Calculated properties

α-Al2O3 in R-3c, Zn on Al's site next to Zn on Al's site, charge +1, spin 3/2, about C1 symmetry, nucleus: Zn with 6 O at 1.92 to 2.08 Å, part of the defect, 1.99 Å from the atom with the most spin by r2SCAN on HSE06 geometries (remark: the ground state is unsure) -> quadrupole coupling eQVzz/h of ⁶⁷Zn -13.4 MHz, net spin on the atom (in its Voronoi cell) 0.170 electrons
CHCCC* → CCCC* + H* on the Sc/Si-terminated ScSi(010) surface (lattice constants c < a < b) by harmonic transition-state theory on rev-vdW-DF2 (remark: this method missed its lab check on barriers) -> log10 of the forward rate constant in s⁻¹ (200 °C) 1.6, log10 of the forward rate constant in s⁻¹ (300 °C) 3.6, log10 of the forward rate constant in s⁻¹ (400 °C) 5.0, log10 of the backward rate constant in s⁻¹ (300 °C, per site at unit coverages) 3.4
amorphous In-Ga-Zn oxide (In:Ga:Zn = 4:1:1), O atom (bonded to 4 In; 3.41 Å from the defect) at an O vacancy (charge 0; the missing O was bonded to 4 In; nearest metals In at 1.6 Å, In at 1.9 Å, In at 2.0 Å, In at 2.7 Å and In at 3.6 Å) by LAK on r2SCAN geometries (remark: such values missed their lab check; a learned potential made the glass) -> quadrupole coupling C_Q of ¹⁷O 3.37 MHz
3C-SiC, In replacing C (InC), defect charge +1, spin moment 2 μ$_{B}$, concentration 1·10²⁰ cm⁻³, neglecting scattering by free electrons and holes by PBEsol (partly with r2SCAN force constants) + T-matrix and Boltzmann transport (remark: the same calculation in r2SCAN missed its lab check on dopants that give free carriers; the defect's scattering is probably a little low; leaves out scattering by the defect's spin or reorientation; rough, as its electronic state depends on the k-points) -> mean phonon-defect scattering rate (2 THz) 8.7 ns⁻¹, mean phonon-defect scattering rate (3 THz) 290 ns⁻¹, mean phonon-defect scattering rate (4 THz) 60 ns⁻¹, mean phonon-defect scattering rate (6 THz) 230 ns⁻¹, mean phonon-defect scattering rate (8 THz) 200 ns⁻¹, mean phonon-defect scattering rate (12 THz) 170 ns⁻¹
reaction Pt(CH3)2(cod)(g) → Pt(s) + 11/2 C(s) + 9/2 CH4(g), cod: 1,5-cyclooctadiene by rev-vdW-DF2 (remark: this method missed its lab check, putting depositions too far uphill) -> electronic reaction energy -4.50 eV, reaction free energy with each gas at 1 bar (200 °C) -6.96 eV, reaction free energy with each gas at 1 bar (300 °C) -7.41 eV, reaction free energy with each gas at 1 bar (400 °C) -7.86 eV
V_O defect in amorphous In-Ga-Zn oxide, In/Ga/Zn = 3/2/1, N = 174 atoms, sample 6 by r2SCAN (remark: a learned potential made the glass; not checked against measurements; the RPA puts such levels lower in energy) -> transition level below conduction band (+2/0, between each charge's most stable site) -0.59 eV
isolated Mn atom on a WSe$_{2}$ monolayer under 1.5% in-plane biaxial tensile strain by transition-state theory on PBEsol with r2SCAN+rVV10's prefactor (remark: the same calculation in r2SCAN+rVV10 missed its lab check on barriers; a closer site of lower spin may have been missed) -> rate per path of hopping in the easiest direction (25 °C) 1.4e+08 s⁻¹, rate per path of hopping in the easiest direction (100 °C) 1.2e+09 s⁻¹, rate per path of hopping in the easiest direction (250 °C) 1.4e+10 s⁻¹, rate per path of hopping in the easiest direction (400 °C) 5.6e+10 s⁻¹
bixbyite In2O3 in Ia-3, Tc on In's site, charge +2, spin 1, on the In site with 6 O at a mean 2.19 Å, about C2 symmetry, nucleus: In with 6 O at 2.10 to 2.32 Å, 3.87 Å from the atom with the most spin, mean of 2 alike by PBEsol on HSE06 geometries -> quadrupole coupling eQVzz/h of ¹¹⁵In -163 MHz, net spin on the atom (in its Voronoi cell) 0.002 electrons